Calculated properties

A pair made of nitrogen at the arsenic position and a vacancy on the gallium sublattice in gallium arsenide (charge -2, spin 1/2, about C1 symmetry, nucleus: As with 3 Ga at 2.44 to 2.47 Å, with the most spin) was studied in DD-PBE0 on HSE06 geometries (remark: the isotropic part lacks core polarization), where its Fermi contact hyperfine constant of ⁷⁵As equals 347 MHz and its b(⁷⁵As) (anisotropic hf term, A∥ = a + 2b) equals 88.3 MHz.